When InSbSi2Se6 in P-31c is calculated with a symmetry test for polarity (on r2SCAN+rVV10's structure), the ideal polarisation reversal field is 0 MV/cm.
When CsCuO in I4/mmm (temperature: 300) is calculated with hybrid DFT (HSE06), the lattice thermal conductivity along the most conductive direction at 300 K from the Boltzmann transport equation with HSE06 is 0.88 W/(m K), the mean phonon thermal conductivity κ_ph at 300 K for isotopically pure material (Boltzmann transport, HSE06) is 0.84 W/(m K), the Γ_4ph/Γ_total of heat-carrying modes (300 K, BTE, HSE06) is 17.0 %, the phonon mean free path at which the normalized cumulative κ_L reaches 0.5 (BTE with HSE06, T = 300 K) is 9.2 nm, the lattice thermal conductivity along the a axis at 300 K from the Boltzmann transport equation with HSE06 is 0.83 W/(m K) and the BTE-calculated LTC along the b axis at 300 K using HSE06 is 0.83 W/(m K).
When Tl2ZnTe2 in Ibam is calculated with DFT (r2SCAN), the net spin moment is 0.00 Bohr magnetons per atom.
When Hg3V2O6 in P21/c is calculated with DFT (r2SCAN), the calculated band gap is 1.34 eV.
When Nb2Ge in Fddd is calculated with DFT (r2SCAN), the 300 K resistivity of 8-nm-wide square nanowires calculated with the r²SCAN functional is 71.7 μΩ cm.
When the (011) surface of BaYAlTiO6 in Pc is calculated with DFT (r2SCAN), the specific surface energy is 1.35 J/m2.
When MgIn2N2 in R-3m is calculated with r2SCAN+rVV10, the E_form is -0.40 eV/atom.
We ran hybrid DFT (HSE06) on AgVS2 in P63/mmc and found that its calculated E_g^dir is 0.21 eV.